First-principles data

When a (110)-oriented Y2RuIrGa surface (Imm2) (terminated by half a layer of Ga over Y) is calculated with r²SCAN, the outer atoms move out from slab middle (Ga) is -0.19 Å.
When a (001)-oriented Ba2Cu(PO4)2 surface (C2/m) (terminated by O over O and Ba) is calculated with r²SCAN, the moment within spheres of topmost atoms (Cu) is 0.68 μB.
We ran r²SCAN on the (130) surface of NaZn(SO4)F (C2/c) (ending in 2 O over OF) and found that its filled surface states above valence top is 0.53 eV, its empty surface states below conduction bottom is 0.32 eV and its tensile surface stress averaged over directions is 0.7 N/m.
When a (001)-oriented RuOF2 surface (Immm) (terminated by F over RuO, from the bulk band edges) is calculated with HSE06, the electron affinity is 5.68 eV.